DFT results

Crystal  Symmetry  Theory  V/N [Å^3/atom]
ordered CuIn0.5Ga0.5Se2  No. 82  DFT-HSE06  25.8